| Compound | Symmetry | Method | Maximum principal refractive index n_max | Mean Born effective charge Z* of platinum [e] |
|---|---|---|---|---|
| Ra4PtSe3 | Pm-3m | derived from perturbation theory for the dielectric response (r2SCAN) | 2.39 | -2.29 |